Crystal; Space group; Method; Atomic volume [Å3/atom]
Ca2PdAu; Fm-3m, cubic; PET-OMAD-S (machine-learned potential); 21.8